CdZn3S4 in Cm, neutral missing sulfur atom (v_S) (site 3 of 4), relative to the pure elements, supercell of 32 atoms by optB86b-vdW (remark: doubtful: it includes the strain energy of another functional's geometry) => defect formation enthalpy ΔHf 3.99 eV